DFT results

According to HSE06@PBE, Na2CO3 (C2/m) (+3% biaxial strain in the (010) plane, other dimensions held) has a calculated minimum direct band gap of 5.392 eV.